DFT results

formula	case	theory	remark	result
surface step CH3OH* + F* → CH3O* + HF* on the (110) face of molybdenum	-	r²SCAN+rVV10//rev-vdW-DF2	not checked against measurements	ΔE_rxn (species adsorbed separately) 0.18 eV
bond scission of adsorbed CH3C(O)NCH2 that gives CH3C(O)NCH* and H* on nickel (111)	-	r²SCAN+rVV10//rev-vdW-DF2	not checked against measurements	ΔE_rxn (species adsorbed separately) 0.10 eV
amorphous SiO2 with 4.1 OH per nm²	reaction O-SiH2(NEt2)* → O-SiH2(NHEt)* + CH2=CH2 (alkene elimination; following O-H* + SiH2(NEt2)2 → O-SiH2(NEt2)* + HNEt2; the grafted Si is bonded to one O of the surface), 1.45 nm² cell	RPBE//r²SCAN+rVV10	not checked against measurements; one patch of a glass that a learned potential made	E_rxn to fully separated products 0.36 eV; reaction energy to the separated products at the best site found 0.37 eV; reaction energy to the adsorbed products, before desorption 0.59 eV; desorption energy of the gaseous product -0.23 eV
loss of one I atom from adsorbed SiIOH to the surface, forming SiOH* and I*, on Si-terminated WSi2(112) in the tetragonal phase	-	RPBE//rev-vdW-DF2	not checked against measurements	ΔE_rxn (species adsorbed separately) -0.28 eV